Formula & Symmetry & System & Functional & Result & experimental value \\
\hline
tetragonal Ni4Y3LaSi4 & #99 & - & PBE & enthalpy of formation -0.77 eV/atom & - \\
monoclinic Al6Se5S & #8 & - & rev-vdW-DF2 & enthalpy of formation -0.78 eV/atom & - \\
orthorhombic TiSi3O8 & #42 & - & r2SCAN & enthalpy of formation -3.07 eV/atom & - \\
tetragonal iron(II) oxide (FeO) & #119 & - & LDA & cell length a 3.107 angstrom; c-axis length 4.225 angstrom; calculated density 5.850 g/cm³; avg. NN distance rNN 1.879 angstrom & FeO (wüstite, Fm-3m): density = 5.7 g/cm³ \\
In4N3As & Amm2 & -1% biaxial strain in the (010) plane & PET-OMAD-S (machine-learned potential) & cell volume per atom 18.1 Å³/atom & - \\
defect chalcopyrite cadmium gallium selenide & - & - & PBEsol & calculated Eg (direct) 1.343 eV & smallest direct gap = 2.43 eV (direct, optical absorption) \\
hexagonal sodium bismuthide & #194 & - & CHGNet 0.3.0 (machine-learned potential) & cell volume per atom 32.7 Å³/atom & - \\
trigonal ordered NbMoS2.5Se1.5 & #156 & - & PBE+D3(BJ) & enthalpy of formation -0.94 eV/atom & - \\